Simulation summary

NbAl (space group Cmme, No. 67) | DFT-PBEsol (remark: doubtful: it relaxed to a cell whose proportions differ from the given one's by over 8%) | V/N 16.7 A^3/atom